Computed values

At the DFT (LDA) level, F2IRb (#194) (at the lattice parameters of CsIF2) shows a calculated E_gap of 2.10 eV.

According to DD-r2SCANH, fluorite-type Br2Sr has a calculated E_gap of 6.64 eV.

At the r2SCAN0 level, Ir4P4S3Te (#146) shows a calculated E_gap of 2.92 eV.

According to DFT-r2SCAN, K3F2Br (Immm) has a calculated E_gap of 5.31 eV.

At the DD-PBE0 level, ZrGeO4 (Cmmm) (-3% biaxial strain in the (001) plane) shows a calculated E_gap of 3.72 eV.

At the BEEF-vdW level, CGeSi2 (#31) (uniaxially strained by +1.2% along [010]) shows a calculated E_gap of 0.00 eV.

At the HSE03 level, Ga4NAs3 (Pmm2) shows a calculated E_gap of 0.00 eV.

At the DFT-HSE06 level, Ca3S2Te (#164) shows a calculated E_gap of 2.07 eV.

At the DFT-PBEsol level, MgS2Zn (#160) shows a calculated E_gap of 2.37 eV.

According to PBE0, Cs2F6Pb (#164) (under 4.5 GPa) has a calculated E_gap of 6.74 eV.

At the optB88-vdW level, KRbAuBr3I (Pm) shows a calculated E_gap of 0.00 eV.

At the DFT-HSE06 level, Co2Ni4AlGe5 (I4/mmm) shows a calculated E_gap of 0.00 eV.

According to DD-RSH-CAM, MgSeTe4Zn4 (#160) (under 4 GPa) has a calculated E_gap of 2.23 eV.

At the DFT-HSE06 level, Au2BrCs3 (#123) shows a calculated E_gap of 2.01 eV.

At the DFT-HSE06 level, MnZrO3 (R-3) shows a calculated E_gap of 4.67 eV.

At the DFT-r2SCAN level, Cl2Sr2Te (#164) shows a calculated E_gap of 3.44 eV.

At the DFT-HSE06 level, Al4As4CdS (#160) ((10-10) in-plane biaxial strain of -1%) shows a calculated E_gap of 2.17 eV.

At the DFT-HSE06 level, BGaLi2Te4 (#82) shows a calculated E_gap of 2.32 eV.

At the DFT-HSE06 level, HfPt2Sc2 (#164) shows a calculated E_gap of 0.00 eV.

At the DFT-r2SCAN level, InNbO4 (Cmcm) shows a calculated E_gap of 3.90 eV.

At the DFT-PBEsol level, CaGaOP (#156) shows a calculated E_gap of 1.74 eV.

According to MN15, FKO2Se (#11) has a calculated E_gap of 7.18 eV.

At the PBEsol+D3(BJ) level, CsKSe (#131) shows a calculated E_gap of 1.48 eV.

At the r2SCAN+rVV10 level, Co2Si (#189) shows a calculated E_gap of 0.00 eV. Experimentally, Co2Si (Pnma) has a band gap of 0 eV (metallic, no gap).

According to RS-DDH, Ca2LaNbO6 (#146) (under 16 GPa) has a calculated E_gap of 5.98 eV.

At the DFT-HSE06 level, CdTi2 (#194) shows a calculated E_gap of 0.00 eV.

According to HSE12s, Fe3PbSn2 (#191) (remark: not the ground state) has a calculated E_gap of 0.00 eV.

According to HISS, In3N2P (#156) has a calculated E_gap of 0.00 eV.

At the DFT-HSE06 level, AuCa4Cu (#97) ((001) in-plane biaxial strain of +2%) shows a calculated E_gap of 0.00 eV.

According to DFT-HSE06, Li3PSSe3 (Cm) has a calculated E_gap of 3.12 eV.

At the DFT-HSE06 level, HfLa2N (#71) shows a calculated E_gap of 0.00 eV.

According to mBEEF, AsPd2Te (#187) has a calculated E_gap of 0.00 eV.